[rev-vdW-DF2] cyclo[C(CH3)(SiCl3)CHCHCHCH] on Si-terminated ZrSi2(021) (c < a < b): zero-point energy change on adsorption = -0.03 eV, net Bader charge on the adsorbate = -1.21 e, work function change on adsorption (one adsorbate per 1.53 nm²) = -0.25 eV, highest harmonic wavenumber of the adsorbate = 3106 cm-1
[rev-vdW-DF2] CHCOH(ads) on Ir(100): zero-point energy change on adsorption = 0.09 eV, net Bader charge on the adsorbate = -0.26 e, work function change on adsorption (one adsorbate per 1.19 nm²) = -0.24 eV, highest harmonic wavenumber of the adsorbate = 3557 cm-1
[rev-vdW-DF2] AlI on the (001) face of Al/Cu-terminated η2-CuAl in the b < c < a setting: zero-point energy change on adsorption = 0.03 eV, work function change on adsorption (one adsorbate per 1.23 nm²) = 0.24 eV, highest harmonic wavenumber of the adsorbate = 272 cm-1